First-principles data

- Cu5Pd6Se (Immm): r²SCAN average Pd Bader charge -0.19 e, average Cu Bader charge 0.25 e, average Se Bader charge -0.11 e